Calculated properties

rev-vdW-DF2 gives the band of the scissor of CH2 bonded to C and N (mixed with the antisymmetric deformation of CH3 bonded to C; antisymmetric deformation of CH3 bonded to N; one mode per cell) at the reacting site before the step (O)2Hf(NEtMe)2* + H2O → (O)2Hf(NEtMe)(OH)* + HNEtMe (earlier: Hf(NEtMe)4 binds at O-H and loses NEtMe as HNEtMe, then the grafted group loses NEtMe as HNEtMe to another O-H) on a-SiO2 with 4.1 surface OH sites per nm² (1.5 nm² surface cell) (remark: not checked against measurements; one small patch, and a learned potential made the glass) a per-cell infrared absorption intensity for light polarized normal to the surface of 0.1 km/mol.
LAK on r2SCAN geometries gives a Ga atom (bonded to 4 O; 3.54 Å from the defect) at interstitial H (charge -1; as H on metal; nearest metals Ga at 1.5 Å, Ga at 3.3 Å, Zn at 3.3 Å, Ga at 3.3 Å and Ga at 3.4 Å) in a-GaZnO (Ga:Zn = 2:1) (remark: such values missed their lab check; a learned potential made the glass; usually not the lowest form at this charge; includes a lasting rearrangement of the glass) a ⁷¹Ga quadrupole coupling constant (C_Q) of 10.7 MHz.